Task: estimate the HSE06 result for the (010) surface of Y3RhPd2In2Sn [Amm2] (13.2 Å film).
Answer: electron work function 3.54 eV

Q: What does HSE06 give for HfZrCoAs(100) [P2₁/m] (9.9 Å thick film)?
A: The electron work function is 3.94 eV.

Task: estimate the v2-sregTM result for the (110) surface of VMo [Fd-3m] (4.3 Å film).
Answer: electron work function 4.67 eV

Q: What does LDA give for Cr₃B₂(101) [P4/mbm] (5.1 Å thick film) (remark: doubtful)?
A: The electron work function is 4.03 eV.

Task: estimate the r2SCAN result for AgCu₇(110) [P4/mmm] (9.2 Å thick film).
Answer: electron work function 4.39 eV

Task: estimate the HSEsol result for Mg₂Au₄AgAl(112̄0) [R3̄m] (4.5 Å thick film).
Answer: electron work function 4.34 eV

Task: estimate the HSE06 result for W₂Fe₃Si(101̄0) [P6₃/mmc] (8.1 Å thick film) (remark: doubtful).
Answer: electron work function 4.57 eV

Task: estimate the HSE06 result for Ba₂Pt₂Al(101̄0) [R3̄m] (6.3 Å thick film).
Answer: electron work function 2.86 eV

Task: estimate the HSE06 result for Y₅Ag(110) [P4/mmm] (7.5 Å thick film).
Answer: electron work function 2.79 eV

Task: estimate the N12 result for a (100)-oriented film of Y₂RhSi₂ (~13 Å thick, indexed on the ordered crystal's axes, outermost Y replaced by Sc).
Answer: electron work function 3.47 eV

Q: What does HSE06 give for MgAl₂B₆(101̄0) [P6/mmm] (4.5 Å thick film) (remark: doubtful)?
A: The electron work function is 5.21 eV.

Task: estimate the optB88-vdW result for a nanosheet of α-ruthenium(III) iodide [R3̄] (5-layer-thick film).
Answer: electron work function 5.48 eV